Simulation summary

[DD-PBE0 + transition-state theory with r2SCAN prefactors] an O vacancy in amorphous In-Ga-Zn oxide (In:Ga:Zn = 4:1:1), 174-atom sample no. 6 (remark: a learned potential made the glass; not checked against measurements): activation energy Ea for diffusion of the defect with charge +2 between 100 and 400 °C = 0.98 eV, Arrhenius pre-exponential of the diffusivity as log10(D0 in cm²/s), q = +2, T = 100–400 °C = -1.3